Computed values

monoclinic ScIn2GaAl3N7 [#8] by DFT-HSE06 (remark: doubtful: it includes the strain energy of another functional's geometry) → energy of mixing from ScGa3Al3N7 and ScIn3Al3N7 in the Cm structure 3.671 meV/atom